DFT results

With HSE12, we obtain for the RhPt5 (100) surface (Cmmm, #65) (d_slab = 7.8 Å) a work function of 5.62 eV.